Calculated properties

SOGGA gives Fe$_5$Co$_2$Ni [Cmm2] (+2% uniaxial strain along [100], other dimensions held) a density of states within about 0.2 eV of the Fermi energy of 1.115 states/eV per atom, a spin polarisation in the vicinity of the Fermi level of -40.60 % and a maximum site-projected spin moment of 2.457 μ_B. LAK predicts that Sc$_3$TiC$_2$ [P6$_3$/mmc] (at 6 GPa) has a theoretical E$_g$ of 0.00 eV. DFT (PBEsol) gives CaTi$_2$O$_5$ [P$\bar{1}$] (on the lattice of CaGe2O5) a theoretical E$_g$ of 2.91 eV. BEEF-vdW predicts that VMo2Se6 [P-31m] has an E$_f$ of -0.49 eV atom⁻¹.